{"compound": "GaBAsSb", "space_group": "Pmm2", "system": "neutral antimony-on-gallium antisite, supercell size: 32 atoms, reference: pure elements", "method": "r²SCAN", "defect formation enthalpy ΔHf [eV]": 2.84}
{"compound": "rubidium lead telluride Rb₂PbTe₂", "space_group": "Ibam", "system": "neutral tellurium vacancy defect, 30-atom simulation cell", "method": "DD-PBE0", "computed largest gap near EF [eV]": 1.598, "computed occupied-unoccupied gap [eV]": 1.598}
{"compound": "zirconium tungsten molybdenum sulfide ZrW₂MoS₈", "space_group": "Pmm2", "method": "rSCAN", "remark": "doubtful: it includes the strain energy of another functional's geometry", "formation enthalpy [eV/atom]": -1.02}
{"compound": "AcPtI", "system": "sheet", "method": "HISS", "computed largest gap near EF [eV]": 0.967, "computed occupied-unoccupied gap [eV]": 0.967}
{"compound": "Y3PtNi8", "space_group": "Cm", "system": "neutral Y vacancy (next to 12 Ni, 1 Pt and 3 Y), 36-atom cell", "method": "PBEsol", "remark": "doubtful: it relaxed to a cell whose proportions differ from the given one's by over 8%", "density of states within about 0.4 eV of the Fermi energy [states/eV per atom]": 1.137}
{"compound": "TiNb2Ru6Al3", "space_group": "C2/m", "method": "r²SCAN", "density of states within about 0.4 eV of the Fermi energy [states/eV per atom]": 0.462}
{"compound": "ordered Hf₀.₅Zr₁.₅Ni₃", "space_group": "Cm", "method": "r²SCAN", "density of states within about 0.4 eV of the Fermi energy [states/eV per atom]": 0.930, "energy relative to the composition-weighted average of Zr₂Ni₃ and Hf₂Ni₃ in their Cmce forms [meV per atom]": 0.424}
{"compound": "Pd-Cu-In compound Pd₇Cu₄In", "space_group": "P1̄", "system": "(001) surface, slab thickness = 6.6 Å", "method": "PBEsol", "remark": "doubtful", "density of states within about 0.2 eV of the Fermi energy [states/eV per atom]": 0.783}
{"compound": "YAuO2", "space_group": "R-3m", "method": "PBEsol", "remark": "without LO-TO splitting", "top zone-centre optical mode [cm^-1]": 657}
{"compound": "lanthanum copper germanide LaCuGe₂", "space_group": "Cmcm", "system": "(001) surface, slab thickness = 6.3 Å", "method": "PBEsol", "density of states within about 0.2 eV of the Fermi energy [states/eV per atom]": 0.695}
{"compound": "CaZrNi2Sb2", "space_group": "R3m", "method": "SevenNet-l3i5 (machine-learned potential)", "elastic stiffness constant C44 [GPa]": 39.97, "Poisson's ratio (Voigt–Reuss–Hill average)": 0.324, "longitudinal sound velocity vl (polycrystalline) [km s⁻¹]": 4.463, "S-wave velocity of the polycrystalline material [km s⁻¹]": 2.278, "Debye temperature from elastic constants [K]": 276.9}
{"compound": "palladium zinc arsenide Pd₈Zn₂As", "space_group": "Immm", "system": "(001) surface, slab thickness = 6.6 Å", "method": "r2SCAN+SOC", "remark": "doubtful: it includes the strain energy of another functional's geometry", "E_surf [J m-2]": 1.43}